Computed values

## ClV⁺ in 3C-SiC at (+2, 0, −2)% strain
ΔSCF r2SCAN with transition dipole from the orbitals results
radiative lifetime: 203 ns

## OV in its neutral charge state with a cap of three germanium atoms in 3C-SiC subjected to a strain of (+0.3, +0.3, +1.2)%
ΔSCF r2SCAN with transition dipole from the orbitals results
radiative lifetime: 30.0 ns

## NV⁻ center in diamond under (−0.25, −0.25, 0)% strain
VASP (PBE, k-mesh) results
radiative lifetime: 37.5 ns
Δμ_z: 2.60 D

## hBN with substitutional C at the B(0,0), B(0,1), B(1,1), B(1,2), N(0,0), N(0,1), N(1,1) and N(1,2) sites under (+1.8, +0.2)% strain
r2SCAN ΔSCF energy and orbital transition dipole, with a fixed refractive index results
radiative lifetime: 3.31 ns